First-principles data

Task: estimate the r²SCAN molecular dynamics result for the recoil ejection of F from the surface of initially bare Al(100), then modified (added F: 12.6 per nm²) (kick along the outward normal to the F atom, which has 2 F-Al bonds to the surface and is outermost, 1.27 nm² cell at 0 K, one trajectory after a recoil of 9.717 eV) (remark: the fragment may still share charge with the slab where its flight was stopped).
Answer: local magnetic moment in the atomic spheres of the F at 5.56 fs 0.00 μB, local magnetic moment in the atomic spheres of the F at 11.84 fs 0.00 μB, local magnetic moment in the atomic spheres of the F at 17.94 fs 0.00 μB, local magnetic moment in the atomic spheres of the F at 26.51 fs 0.00 μB, local magnetic moment in the atomic spheres of the F at 36.59 fs 0.24 μB and local magnetic moment in the atomic spheres of the F at 46.11 fs 0.31 μB